SnSi2Ge3 (P3m1, No. 156), (11-20) facet, 8.1 Å film, hydrogen-capped by WC -> electron affinity 3.3 eV
Ga3Al4P2As5 (Cm, No. 8) by PBEsol -> mean electronic relative permittivity 10.53, long-wavelength refractive index (mean over directions) 3.244